Computed values

GeSi2 (010) surface (P21/m), H-terminated 7.8 Å slab; hybrid DFT (HSE06); centre-to-centre vertical distance between the film's highest and lowest atoms other than hydrogen 5.898 Å; d_min (non-H atoms only) 2.342 Å
Al5Fe4Ni (110) surface (P4/mmm), t_film = 4.0 Å; BEEF-vdW; workfunction 4.61 eV
perovskite zinc metagermanate (100) surface (Pnma), t_film = 7.6 Å; MS-B86bl; valence band maximum below the vacuum level 6.47 eV
Fe2TaTi5 (P-4m2); MACE-MPA-0 (machine-learned potential) (remark: doubtful: the cell and its end members may not have kept one structure); mixing enthalpy with respect to Pm-3n Ta3Fe and Pm-3n Ti3Fe -0.130 meV per atom
HFeO2 (P1); EV93; theoretical width of the largest electronic gap close to E_F 0.860 eV; theoretical ε(lowest unoccupied) − ε(highest occupied) 0.860 eV
CuNi3 (11-20) surface (R-3m), t_film = 6.2 Å; hybrid DFT (HSE06); net magnetization 0.65 Bohr magnetons per atom
ordered InP0.6Sb0.4 (100) surface (C2), t_film = 14.5 Å; DFT (LDA); EA 3.62 eV
Mg5Zn4 (I4/mmm), In-for-Zn substitution, 1 of 12 replaced; DFT (r2SCAN); cell parameter a 8.832 Å; c lattice constant 4.240 Å; mean dopant–neighbour distance over the 12 closest atoms 2.994 Å; relative change in mean atomic volume 2.424 %
Cr5NbPdRu (Pmm2); PET-OMat-S (machine-learned potential); polycrystalline shear wave velocity 2.922 km/s; elastic Debye temperature θ_D 409.1 K
Rb2TeCl6 (I4/m), (101) surface, 17.7 Å film; DFT (LDA) (remark: doubtful: it includes the strain energy of another functional's geometry); E_surf 0.16 J m-2
Ni3Se4Sn (Amm2); PBEsol+DMFT; largest long-lived d-shell local moment in the paramagnetic state 0.423 μB; maximum short-time (τ = 0) d-shell moment 1.072 μB; quasiparticle mass enhancement 2.117
Al3CoNi3Pt (P4mm), neutral vacancy on the Al sublattice (site 1 of 3), supercell of 32 atoms; DFT (r2SCAN); density of electronic states g(E) within roughly 0.4 eV on either side of the Fermi level 0.664 states/eV per atom
ordered Cs0.6Li0.4Br (Imm2), neutral native Li interstitial, supercell of 30 atoms; HISS; theoretical width of the largest electronic gap close to E_F 4.960 eV; theoretical ε(lowest unoccupied) − ε(highest occupied) 0.342 eV; total spin moment m_s of the cell 1 μB; largest local magnetic moment (spin contribution) 0.103 μB
L12 ScAl3 (Pm-3m); rSCAN; density of electronic states g(E) within roughly 0.4 eV on either side of the Fermi level 0.297 states/eV per atom
SrSnO3 (strontium tin oxide) (P21/m), neutral vacancy on the Sr sublattice, supercell of 30 atoms; hybrid DFT (HSE06); theoretical width of the largest electronic gap close to E_F 1.971 eV; theoretical ε(lowest unoccupied) − ε(highest occupied) 0.932 eV; total spin moment m_s of the cell 2 μB; largest local magnetic moment (spin contribution) 0.742 μB [measured: undoped SrSnO3 (perovskite, Pnma): optical gap = 4.06 eV]
AlInMgO4 (Cm), neutral vacancy on the O sublattice (next to 1 Al, 1 In and 2 Mg), 28-atom cell, μ_i = μ_i(pure element); MS0 (remark: doubtful: it includes the strain energy of another functional's geometry); formation energy 4.82 eV
Nb2Co (I4/mcm), (101) surface, 5.7 Å film; DFT (r2SCAN); average nearest-neighbor distance 2.485 Å; distance between the top and bottom atomic planes of the slab 4.236 Å; minimum nearest-neighbour distance 2.432 Å
Ca2Cu2Sn (010) surface (C2/c), t_film = 5.6 Å; DFT (LDA) (remark: doubtful: it includes the strain energy of another functional's geometry); E_surf 0.85 J m-2
Al4Pt4Sr3 (I-42m), neutral native Pt interstitial, supercell of 33 atoms; DFT (r2SCAN); largest displacement of a host atom 0.778 Å
Heusler AlCu2Ti, Si-for-Al substitution, 1 of 8 replaced; DFT (r2SCAN); cell parameter a 5.969 Å; mean dopant–neighbour distance over the 8 closest atoms 2.555 Å; relative change in mean atomic volume -0.598 %
ordered Cd0.6Hg0.4S0.2Te0.8 (11-20) surface (R3m), t_film = 4.5 Å; PET-OMat-S (machine-learned potential); E_surf 0.11 J m-2
Al4Ir2NiRu (P4mm); MACE-MPA-0 (machine-learned potential); incompressibility 219 GPa
As2MgPd7Sb2 (C2/m), neutral vacancy on the Pd sublattice (12-fold site), 48-atom cell, μ_i = μ_i(pure element); DFT-PBEsol; formation energy 1.61 eV
ScTa2Ru (Immm), (010) surface, 9.0 Å film; HISS; density of electronic states g(E) within roughly 0.2 eV on either side of the Fermi level 0.664 states/eV per atom
MgPbSe2 (C2/m), (100) surface, 16.2 Å film; HSE12; theoretical band gap 1.68 eV
Mo3Ti4 (001) surface (C2/m), t_film = 10.4 Å; DFT-PBEsol; E_surf 2.66 J m-2
MoO12Y6 (R-3); MACE-MPA-0 (machine-learned potential); elastic stiffness c44 67.15 GPa; Poisson's ratio (Hill) 0.306
ordered Si0.5Ge0.25Sn0.25 (P1), neutral interstitial Cu atom, 32-atom cell, μ_i = μ_i(pure element); DFT (r2SCAN); formation energy 1.25 eV
CCsNSe (010) surface (Pnma), t_film = 12.7 Å; WC; EA 1.07 eV
Ge6Si5C3 (Cm), neutral Ge interstitial, 28-atom cell; GFN1-xTB (tight binding); density of electronic states g(E) within roughly 0.4 eV on either side of the Fermi level 0.198 states/eV per atom
Ge13Sn (Cm), neutral vacancy on the Ge sublattice (site 3 of 13), Ge-rich limit, 42-atom supercell; hybrid DFT (HSE06) (remark: doubtful: it includes the strain energy of another functional's geometry); formation energy 2.67 eV
HfAu5Zn4 (P4/mmm); DFT (r2SCAN); volume per atom 16.3 Å³ per atom